With r2SCAN on HSE06 geometries, we obtain for the Ge_Al–V_Al pair in wurtzite AlN (P6_3mc, #186) (charge +1, spin 3/2, about Cs symmetry, nucleus: Al with 4 N at 1.87 to 1.90 Å, 4.61 Å from the atom with the most spin) (remark: the isotropic part lacks core polarization) a ²⁷Al isotropic hyperfine coupling constant of -9.52 MHz and a ²⁷Al dipolar hyperfine coupling b (A∥ = a_iso + 2b) of 0.24 MHz.
Calculations on the Mg_Al–N_O pair in α-Al2O3 (R-3c, #167) (charge +3, spin 1/2, about C1 symmetry, nucleus: Al with 5 O at 1.73 to 1.92 Å, 2.34 Å from the atom with the most spin) with PBEsol on HSE06 geometries (remark: the isotropic part lacks core polarization) yield a ²⁷Al isotropic hyperfine coupling constant of 1.69 MHz and a ²⁷Al dipolar hyperfine coupling b (A∥ = a_iso + 2b) of 1.25 MHz.